DFT results

| compound | symmetry | theory | result |
|---|---|---|---|
| CoPtSi4 | P4/mmm | BLYP | electronic density of states near the Fermi level (within about 0.2 eV) 0.246 states/eV per atom |
| LuSi2TaO8 | No. 119 | DFT (PBEsol) | static dielectric constant 12.6 |